According to r2SCAN, the Co2NiAl(11-20) surface (R3m, rhombohedral) (6.4-Å-thick slab) (remark: doubtful) has a surface energy of 2.00 J/m².
At the r²SCAN+SOC level, the Ca2Pd2Au3(100) surface (C2/m, monoclinic) (13.4-Å-thick slab) shows a surface energy of 0.94 J/m².
According to r²SCAN+SOC, the Ba3Ga2(110) surface (C2/c, monoclinic) (6.1-Å-thick slab) (remark: doubtful: it includes the strain energy of another functional's geometry) has a surface energy of 0.34 J/m².
According to HSE06, the Sc6Se2S3(010) surface (C2/m, monoclinic) (11.0-Å-thick slab) (remark: doubtful: it includes the strain energy of another functional's geometry) has a surface energy of 0.99 J/m².
At the PBEsol level, the MnCu2Ga(110) surface (Fm-3m, cubic) (4.1-Å-thick slab) shows a surface energy of 1.55 J/m².
According to PBEsol, the SrH4N2(001) surface (I41/amd, tetragonal) (10.9-Å-thick slab) has a surface energy of 0.37 J/m².
According to HSE12+SOC, the (11-20) surface of Ni2AuSn2 (P3m1) (4.3 Å film) (remark: doubtful: it includes the strain energy of another functional's geometry) has a surface energy of 1.11 J/m².
At the HSE06 level, the Y3PdAl5(10-10) surface (P-62m, hexagonal) (12.1-Å-thick slab) (remark: doubtful: it includes the strain energy of another functional's geometry) shows a surface energy of 1.54 J/m².
At the HSE06 level, the Cs2SnBr4I2(100) surface (I4/mmm, tetragonal) (11.9-Å-thick slab) shows a surface energy of 0.07 J/m².
According to r2SCAN, the Mg4Ir2GeSi(11-20) surface (P-6m2, hexagonal) (4.2-Å-thick slab) has a surface energy of 1.32 J/m².
At the LDA level, the (100) surface of Ta4CoSi (I422) (12.2 Å film) (remark: doubtful: it includes the strain energy of another functional's geometry) shows a surface energy of 3.37 J/m².
According to TM, the In2Al2BAs5(11-20) surface (R3m, rhombohedral) (6.0-Å-thick slab) (remark: doubtful: it includes the strain energy of another functional's geometry) has a surface energy of 0.47 J/m².
According to r²SCAN+D3(BJ)-ATM, the SrScAs(100) surface (P4/nmm, tetragonal) (14.9-Å-thick slab) has a surface energy of 0.96 J/m².
According to PBEsol, the high-pressure orthorhombic FeP4(110) surface (8.9-Å-thick slab) has a surface energy of 1.39 J/m².
At the HSE06 level, the Nb4CrSi3(101) surface (I4/mcm, tetragonal) (10.9-Å-thick slab) (remark: doubtful: it includes the strain energy of another functional's geometry) shows a surface energy of 2.57 J/m².
According to AM05, the Ge4C(110) surface (C2/m, monoclinic) (10.8-Å-thick slab) (remark: doubtful: it includes the strain energy of another functional's geometry) has a surface energy of 0.93 J/m².